Simulation summary

Within HSE06, a neutral selenium monovacancy (site 1 of 4) in WMo3Se8 [No. 25] (24-atom cell) is found to have a computed largest energy gap near the Fermi level of 0.632 eV and a computed E_gap (HOMO-LUMO) of 0.632 eV.

N substituting for O (next to 1 Ti) in Pb2ZrTiO6 [P4mm] (8.33% N) was studied in PBEsol, where its cell parameter a equals 5.633 Å, its lattice parameter c equals 4.264 Å, its average distance from the dopant atom to the nearest neighboring atom equals 1.879 Å and its relative change in volume per atom equals -0.021 %.

Within PBE, a (11-20) slab of PbCdSSe [No. 160] (4.2 Å film) (remark: doubtful: it includes the strain energy of another functional's geometry) is found to have an E_surf of 0.21 J/m^2.

A (010) slab of FeB-type TiSi (3.6 Å film) was studied in PET-OMAD-S (machine-learned potential), where its E_surf equals 2.18 J/m^2.

Nb2VCN2 [No. 139] was studied in PBE, where its DOS near EF (about ±0.4 eV) equals 0.544 states/eV per atom.

Within PET-OMat-S (machine-learned potential), Ru5Ni [No. 31] is found to have a heat of formation of 0.07 eV atom⁻¹.

Within PBE, an arsenic dopant on a phosphorus site (site 1 of 2) in Ga2AlN2P [No. 8] (1 in 6) is found to have a cell parameter a of 12.84 Å, a unit cell dimension b of 3.408 Å, a lattice parameter c of 8.162 Å, a mean distance between the dopant and its 4 nearest neighbours of 2.335 Å and a relative change in volume per atom of 0.841 %.

Within HSE06@PBE, a (11-20) slab of BaHgO2 [No. 166] (8.4 Å film) is found to have an electron affinity χ of 1.73 eV.

The (100) surface of TiNbO4 [I-4m2] (5.9 Å film) was studied in r2SCAN, where its magnetic moment per atom equals 0.08 μB/atom.

Sn3SiC4 [P3m1] was studied in LDA (remark: doubtful: it includes the strain energy of another functional's geometry), where its heat of formation equals 0.79 eV atom⁻¹.

A (11-20) slab of Ga2AlBAs4 [No. 156] (5.8 Å film) was studied in PBEsol, where its IP equals 5.10 eV.

Within r2SCAN, LaPtGe [No. 109] (remark: doubtful: it includes the strain energy of another functional's geometry) is found to have a heat of formation of -1.22 eV atom⁻¹.

The (010) surface of CoAs [Pnma] (5.1 Å film) was studied in PBEsol, where its electron work function equals 4.86 eV.

Within PBE, CsRb3Pt2Cl12 [No. 115] is found to have a volume per atom of 30.6 Å³/atom.

Mg3ZnO4 [No. 166] was studied in r2SCAN, where its computed energy gap equals 4.10 eV.

Within MACE-MPA-0 (machine-learned potential), a (100) slab of YbBiSb [No. 38] (11.4 Å film) is found to have an E_surf of 0.58 J/m^2.